Task: estimate the DFT-PBEsol result for RuCu3Ni2Pt2 in I4mm.
Answer: energy of mixing from PtNiCu2 and PtNiRu2 in the P4mm structure 118.4 meV/atom, Poisson's ratio (Hill average) 0.330, longitudinal speed of sound in a polycrystal 5.050 km/s, transverse speed of sound in a polycrystal 2.547 km/s and elastic Debye temperature 367.6 K